At the ωB97X-D3(BJ) level, the product complex (PC) for the ligand exchange WO₂Cl₂(g) + AlH(CH₃)₂(g) → WH(O)₂Cl(g) + Al(CH₃)₂Cl(g) (S = 0) shows a scissile W–Cl bond distance of 2.61 angstrom, a W-Cl MBO (bond broken on reaction) of 0.48, a scissile Al–H bond distance of 3.74 angstrom, an Al-H MBO (bond broken on reaction) of 0.00, a W–H distance (bond formed in the reaction) of 1.70 angstrom and a Mayer bond order of the W–H bond formed in the reaction of 0.97.